Within r²SCAN, a (112) slab of Ba-Ca-Au compound BaCa₂Au₄ [Immm] (remark: on (112), next to Au and Ca) is found to have a DFT-r2SCAN reaction barrier for H₂ dissociation from the adsorbed molecular precursor of 0.49 eV, a r2SCAN H₂(g) dissociative chemisorption barrier of 0.423 eV and a transition-state energy ETS for dissociative adsorption of H₂ (r²SCAN) of 0.42 eV.
Within r²SCAN, the (01-11) surface of Ba6Ru3O14 [P3] (remark: on the second side of (01−11), next to Ba and O) is found to have a DFT-r2SCAN reaction barrier for H₂ dissociation from the adsorbed molecular precursor of 0.37 eV, a r2SCAN H₂(g) dissociative chemisorption barrier of 0.262 eV, a final-state energy for H₂ dissociation onto adjacent sites (r2SCAN) of 0.14 eV and a transition-state energy ETS for dissociative adsorption of H₂ (r²SCAN) of 0.26 eV.